{"compound": "orthorhombic Th₂Zn₃Sb₃N₂", "space_group": "Imm2", "method": "r²SCAN", "net magnetization [Bohr magnetons per atom]": 0.00}